With BLYP, we obtain for the (110) face of B1 scandium monosulphide (10.9-Å-thick slab) a surface energy σ of 0.8 J/m². Calculations on the (110) face of stishovite (silicon(IV) oxide) (P4₂/mnm) (14.7-Å-thick slab) with r2SCAN yield an electron affinity (EA) of 3.4 eV. Measurements on SiO2 (amorphous) find an electron affinity of 0.9 eV (298 K). Calculations on Se substituting for Te (site 2 of 5) in Li2SiMoTe6 (Cm) (1 in 18) with PBE yield a unit cell dimension a of 12.41 Å, a lattice parameter b of 8.372 Å, a c lattice constant of 7.142 Å, a doped-site bond distance d_avg, averaged over the 3 nearest neighbours of 2.548 Å and a volume change per atom of -1.076 %. With PBEsol, we obtain for the (100) surface of TiSi (Cmmm) (7.2 Å film) an electron work function of 4.0 eV.